Simulation summary

Compound  Symmetry  Functional  Result
Ni$_2$Zn$_3$Si (nickel zinc silicide)  Fd$\bar{3}$m, No. 227  r2SCAN  ρ 7.64 g/cm3; energy relative to competing phases -22 meV per atom; cohesion energy 3.38 eV/atom; electronic density of states at the Fermi level N(E$_F$) 0.28 per eV per atom
trigonal Cu4K3RbTe4  P-3m1  r2SCAN  calculated electronic band gap 1.04 eV
Na$_{22}$Ge$_8$Se$_7$  P$\bar{3}$, No. 147  r2SCAN  magnetization M 0.00 Bohr magnetons per atom
CoNi$_4$Zn$_4$Ge$_2$ (cobalt nickel zinc germanide)  Immm, No. 71  LDA  formation energy from the elements -0.26 eV/atom